DFT results

formula, space group, system, functional, remark, result
CsInSe, C2/m, -, PET-OMat-S (machine-learned potential), doubtful: it relaxed to a cell whose proportions differ from the given one's by over 8%, lowest ω_opt(Γ) (< 0 if imaginary) 32.93 cm^-1
K2CoO2F, P-3m1, -, PET-OMat-S (machine-learned potential), -, lowest ω_opt(Γ) (< 0 if imaginary) 99.23 cm^-1
Zr3Se4Te2, P-3m1, -, r2SCAN+rVV10, -, lowest ω_opt(Γ) (< 0 if imaginary) 20.42 cm^-1
Ga5P4Sb, R3m, -, SevenNet-0 (machine-learned potential), -, lowest ω_opt(Γ) (< 0 if imaginary) 35.68 cm^-1
LiC2HO2, P-1, -, r²SCAN, -, lowest ω_opt(Γ) (< 0 if imaginary) 108.3 cm^-1; mean electronic dielectric constant ε∞ 2.656; mean long-wavelength refractive index 1.630
KRbCdSnCl6, R3, -, GGA-PBEsol, -, lowest ω_opt(Γ) (< 0 if imaginary) 16.83 cm^-1; mean electronic dielectric constant ε∞ 3.787; mean long-wavelength refractive index 1.946; optical birefringence (extraordinary minus ordinary) -0.049
CdTiSeO6, P312, -, PET-OMAD-S+D3(BJ) (machine-learned potential), -, lowest ω_opt(Γ) (< 0 if imaginary) 86.59 cm^-1
Mg2LaZn2, I4/mmm, "biaxial ε∥ = -1%, (110) plane", r²SCAN, -, lowest ω_opt(Γ) (< 0 if imaginary) 96.98 cm^-1
TaGaSeCl4, C2, -, rVV10, -, lowest ω_opt(Γ) (< 0 if imaginary) 26.86 cm^-1
Ga5B3P8, R3m, -, GGA-PBEsol, -, lowest ω_opt(Γ) (< 0 if imaginary) 48.16 cm^-1; average lattice thermal conductivity at 300 K 27.97 W/(m K); basal-plane (⊥ c) lattice thermal conductivity at T = 300 K 29.95 W/(m K); κph ∥ c at 300 K 24.02 W/(m K); average κL at 300 K (isotopically pure) 29.36 W/(m K)
RuPtP, F-43m, -, BLYP, -, lowest ω_opt(Γ) (< 0 if imaginary) 181.6 cm^-1
InSiTe3, P-31m, -2.4% uniaxial deformation along [1-100], DFT-LDA, -, lowest ω_opt(Γ) (< 0 if imaginary) 32.24 cm^-1
Co2AlGa2, P-3m1, -, GGA-PBEsol, -, lowest ω_opt(Γ) (< 0 if imaginary) 150.5 cm^-1; phonon-limited in-plane resistivity ρab at 300 K 16.44 μΩ-cm; e-ph resistivity at 300 K (I ∥ c) 19.14 μΩ-cm; electron-phonon coupling constant λ 0.329; electron mean free path (EMFP) at 300 K 5.413 nm
VMo2, P-3m1, -, PET-OMat-S (machine-learned potential), -, lowest ω_opt(Γ) (< 0 if imaginary) 210.4 cm^-1
MgPtPdSi, F-43m, -, HSEsol, -, lowest ω_opt(Γ) (< 0 if imaginary) 95.00 cm^-1
B20 NiSi, -, +2.4% uniaxial deformation along [111], GGA-PBEsol, -, lowest ω_opt(Γ) (< 0 if imaginary) 111.8 cm^-1
V2AlC MAX phase, -, "biaxial ε∥ = -1%, (11-20) plane", GGA-PBEsol, -, lowest ω_opt(Γ) (< 0 if imaginary) 113.9 cm^-1
MgCdSSe, Pmm2, -, r²SCAN, -, lowest ω_opt(Γ) (< 0 if imaginary) 66.43 cm^-1; average lattice thermal conductivity at 300 K 9.533 W/(m K); average κL at 300 K (isotopically pure) 9.913 W/(m K)
IrPt, P4/nmm, -, HSE, -, lowest ω_opt(Γ) (< 0 if imaginary) 86.70 cm^-1
SrMnIrP2, I-4m2, -, HSE, -, lowest ω_opt(Γ) (< 0 if imaginary) 98.26 cm^-1
MnFe2ZnN, P4/mmm, "+2% biaxial strain in the (110) plane, other dimensions held", r²SCAN, -, lowest ω_opt(Γ) (< 0 if imaginary) 130.8 cm^-1
Zn2SeTe, P3m1, -, MACE-MPA-0+D3(BJ) (machine-learned potential), -, lowest ω_opt(Γ) (< 0 if imaginary) 42.34 cm^-1
Hf2MoVN2, Pm, -, SevenNet-l3i5 (machine-learned potential), -, lowest ω_opt(Γ) (< 0 if imaginary) 78.72 cm^-1
Cs2Te5, C2/m, -, GGA-PBEsol, -, lowest ω_opt(Γ) (< 0 if imaginary) 42.93 cm^-1
LaAs2O4I, P4/mmm, -, HSE, -, lowest ω_opt(Γ) (< 0 if imaginary) -312.4 cm^-1
AgPbAsO4, P-1, -, r²SCAN, -, lowest ω_opt(Γ) (< 0 if imaginary) 44.51 cm^-1; mean electronic dielectric constant ε∞ 4.450; mean long-wavelength refractive index 2.110
Hf3Ru2Cu, P4/mmm, -, MACE-MPA-0 (machine-learned potential), -, lowest ω_opt(Γ) (< 0 if imaginary) 56.15 cm^-1
Cd2ScZn, F-43m, -, PET-OMat-S (machine-learned potential), -, lowest ω_opt(Γ) (< 0 if imaginary) 108.8 cm^-1
Ba4Te3Se, Pm-3m, with the lattice vectors of Ba4PoTe3, r²SCAN, -, lowest ω_opt(Γ) (< 0 if imaginary) 39.44 cm^-1; mean electronic dielectric constant ε∞ 5.031; mean long-wavelength refractive index 2.243; optical birefringence (extraordinary minus ordinary) 0.000
δ-AuSn, P63/mmc, -, HSE, -, lowest ω_opt(Γ) (< 0 if imaginary) 52.26 cm^-1
CaMgS2, P4/mmm, -, GGA-PBEsol, -, lowest ω_opt(Γ) (< 0 if imaginary) 113.9 cm^-1; mean electronic dielectric constant ε∞ 5.566; mean long-wavelength refractive index 2.359; optical birefringence (extraordinary minus ordinary) -0.007
VIr2Zn, P4/mmm, "biaxial ε∥ = -2%, (001) plane", HSE, -, lowest ω_opt(Γ) (< 0 if imaginary) 78.76 cm^-1